Simulation summary

## Ga<sub>2</sub>In<sub>2</sub>AlN<sub>5</sub> (R-3m), cell parameters taken from Sc<sub>2</sub>In<sub>2</sub>AlN<sub>5</sub>
GGA-PBEsol results
calculated direct band gap: 0.887 eV

## ScGaAlN<sub>3</sub> (Imm2), under uniaxial strain of +1.5% in the [010] direction, other dimensions fixed
HSE results
calculated direct band gap: 3.369 eV

## Na<sub>2</sub>TlPS<sub>4</sub> (I-42m)
optB86b-vdW results
calculated direct band gap: 2.854 eV

## InGa3Te2S2 (P3m1), +2.25% shear strain between [1-100] and [11-20]
HSE12s results
calculated direct band gap: 0.545 eV